Calculated properties

Compound, Space group, Case, Functional, Remark, Result, experimental value
cobalt, -, "(0001)-oriented film, thickness t ≈ 12 Å", PW91, -, net magnetic moment 1.60 μB per atom, -
rhenium (0001) surface, P6_3/mmc, 15.7 Å slab, WC, -, surface energy 2.99 J/m², -
InAl4, I4/mmm, "neutral B interstitial, 25-atom cell, In-rich", PET-MAD-S 1.6 (machine-learned potential), -, formation energy 1.07 eV, -
Ti3GeO8, P3m1, -, GGA-PBEsol, doubtful: the cell and its end members may not have kept one structure, energy of mixing from TiO2 and GeO2 in the P63/mmc structure -26.38 meV/atom, -
CdSb-type zinc monoarsenide (010) surface, -, 11.0 Å slab, PBEsol+U, doubtful: it includes the strain energy of another functional's geometry, surface energy 0.59 J/m², -
InAlSe2, -, sheet, SevenNet-0 (machine-learned potential), -, highest zone-centre vibration of the computed cell 363.6 cm⁻¹, -
Cu2Na3F5 (110) surface, I4/mmm, 9.5 Å slab, PBE+U+D3(BJ), -, ionization potential 4.51 eV, -
ordered Ge0.5Si0.5O2, P321, -, HSE, -, theoretical band gap 5.88 eV, -
zinc-blende CdS, F-43m, "(110) surface, 4.2 Å film", DFT-LDA, -, surface energy 0.52 J/m², -
Mo3B2, P4/mbm, "point defect Vac_{Mo}^{×} (6-fold site), supercell of 30 atoms, under boron-rich conditions", r2SCAN+D3(BJ), -, formation energy 2.22 eV, -
ordered HfSe0.25S0.75Te, -, "point defect Se_{Te}^{×} (site 1 of 2) in a sheet, supercell size: 36 atoms, reference: pure elements", GGA-PBEsol, -, formation energy -0.79 eV, -
hafnium, -, "(10-10)-oriented film, thickness t ≈ 11 Å", GGA-PBEsol, -, density of states within about 0.2 eV of the Fermi level 1.361 states/eV per atom, -
hafnia, P-3m1, "two-dimensional (2D) nanosheet, 3L", DFT-LDA, -, theoretical band gap 4.73 eV, bulk HfO2 (phase not stated): band gap = 5.8 eV (approximate)
ordered Na0.5Li0.5AlO2 (010) surface, C2/m, 5.7 Å slab, HSE06@PBE, -, electron affinity 1.67 eV, -
RuNbBa2O6, Fm-3m, "point defect La_{Ba}, 1 of 8 replaced", r²SCAN, doubtful, density of states within about 0.4 eV of the Fermi level 0.250 states/eV per atom; spin polarisation near the Fermi level -82.85 %, -
NiPdCo (11-20) surface, P3m1, 3.9 Å slab, RPBE, doubtful: it includes the strain energy of another functional's geometry, surface energy 1.79 J/m², -
NbLi2AsO6, R3, "point defect W_{Nb}, 1 of 4 replaced", r²SCAN, doubtful, net spin moment of the cell 1 μB, -
WCa2N2 (010) surface, C2/m, 10.3 Å slab, RPBE, -, density of states within about 0.2 eV of the Fermi level 0.454 states/eV per atom, -
LaB12Pb, P4/mmm, "neutral B vacancy (site 2 of 3), 28-atom cell", GGA-PBEsol, -, density of states within about 0.4 eV of the Fermi level 0.146 states/eV per atom, -
Ti2TaNbAl12, Pmmm, "neutral Al vacancy (site 1 of 6), 32-atom cell, from the pure elements", GGA-PBEsol, -, formation energy 2.49 eV, -
MgZnSSe, R3m, "(11-20) surface, 4.0 Å film", r²SCAN, doubtful: it includes the strain energy of another functional's geometry, surface energy 0.42 J/m², -
Al2YLaO6, R32, "point defect Vac_{O}^{×} (6-fold site), periodic cell with 40 atoms", GGA-PBEsol, -, theoretical widest gap near the Fermi level 2.343 eV; theoretical gap between filled and empty levels 1.603 eV, -
ordered In0.4Al0.6As, R3m, -, PET-MAD-S 1.6+D3(BJ) (machine-learned potential), -, elastic constant C44 29.23 GPa; Poisson's ratio (Hill average) 0.282; Vickers hardness (empirical estimate) 4.986 GPa, -
Ga4PtRhLi2, R-3m, "+2% in-plane biaxial strain, (0001)-oriented (pseudocubic {111})", GGA-PBE, -, density of states within about 0.4 eV of the Fermi level 0.332 states/eV per atom, -
AgLi2 (11-20) surface, R3m, 5.9 Å slab, GGA-PBE, -, surface energy 0.52 J/m², -
ordered PtGe0.5Si0.5 (010) surface, P2_1/m, 3.6 Å slab, r²SCAN, -, density of states within about 0.2 eV of the Fermi level 0.573 states/eV per atom, -
ordered Cd0.2Zn0.8S, I-4m2, -, Stillinger-Weber (force field), -, volume 20.7 Å³ per atom, -
barium orthostannate, -, "(001)-oriented film, thickness t ≈ 13 Å", GGA-PBEsol, -, ionization potential 3.58 eV, -
epsilon-dititanium nitride (100) surface, -, 5.0 Å slab, DFT-LDA, doubtful: it includes the strain energy of another functional's geometry, surface energy 3.28 J/m², -
ordered In0.5Ga0.5AlO3, R3, "point defect Vac_{Ga}^{×}, periodic cell with 40 atoms", GGA-PBEsol, -, net spin moment of the cell 3 μB; largest spin moment on one atom 0.364 μB, -
ZrPI, -, two-dimensional (2D) nanosheet, PBE0@PBE, doubtful, ionization potential 7.17 eV, -
rock-salt lanthanum arsenide (001) surface, Fm-3m, 12.4 Å slab, r²SCAN, -, ionization potential 3.82 eV, -